Computed values

r2SCAN+rVV10 predicts that rhombohedral Hf2TaAs2Te2 (No. 166) has a total magnetic moment per atom of 0.00 μB per atom. HSE06 gives trigonal CsRbGeF6 (No. 149) a total magnetic moment per atom of 0.00 μB per atom. r2SCAN+rVV10 gives NaAsTeO6 (P312) a total magnetic moment per atom of 0.00 μB per atom. HSE06 predicts that tetragonal ordered MgSe0.5S0.5 (No. 122) has a total magnetic moment per atom of 0.00 μB per atom. GGA-PBE predicts that ZrAu4 (I4/m) has a total magnetic moment per atom of 0.00 μB per atom. r²SCAN predicts that orthorhombic La3Co2Sn7 (No. 65) has a total magnetic moment per atom of 0.12 μB per atom. r²SCAN predicts that Ag3SbS3 (R3) has a total magnetic moment per atom of 0.00 μB per atom. GGA-PBEsol predicts that tetragonal ScZrNb (No. 107) has a total magnetic moment per atom of 0.00 μB per atom.